{"formula": "orthorhombic PtNiSi2", "sg": "Pmn21", "case": "(100) face, 8.8 Å thin film", "xc": "GGA-PBE", "average nearest-neighbour interatomic distance [Å]": 2.327, "slab thickness between the outermost nuclei [Å]": 6.992, "minimum interatomic distance [Å]": 2.236}
{"formula": "Pb2ZrTiO6", "sg": "Pmm2", "case": "Ta substituting for Zr, 1 in 4", "xc": "PBE0", "calculated occupied-unoccupied gap [eV]": 0.000}